Computed values

r2SCAN gives SrMg2Ga2 (space group I4/mmm) a number of 4s electrons per gallium atom in filled states of 1.5, an occupied Ga 4s band center relative to the Fermi level of -6.14 eV, a number of 4p electrons per gallium atom in filled states of 3.3 and an occupied Ga 4p band center relative to the Fermi level of -1.68 eV.
r2SCAN gives YScNiPt intermetallic (space group F-43m, No. 216) a number of 4d electrons per yttrium atom in filled states of 2.3, an occupied Y 4d band center relative to the Fermi level of -2.81 eV, a number of 3d electrons per scandium atom in filled states of 1.8, an occupied Sc 3d band center relative to the Fermi level of -2.42 eV, a number of 3d electrons per nickel atom in filled states of 8.9 and an occupied Ni 3d band center relative to the Fermi level of -1.72 eV.
r²SCAN+rVV10 predicts that the calcium bismuth arsenide Ca$_{6}$Bi$_{3}$As (space group P2$_{1}$/c, No. 14) has a number of 4p electrons per arsenic atom in filled states of 5.0 and an occupied As 4p band centre relative to the VBM of -1.72 eV.
r²SCAN+U predicts that double perovskite RuNiLa$_{2}$O$_{6}$ has a number of 5d electrons per lanthanum atom in filled states of 1.1, an occupied La 5d band centre relative to the VBM of -4.54 eV, a number of 4f electrons per lanthanum atom in filled states of 0.2, an occupied La 4f band centre relative to the VBM of -3.43 eV, a number of 3d electrons per nickel atom in filled states of 8.2 and an occupied Ni 3d band centre relative to the VBM of -4.25 eV.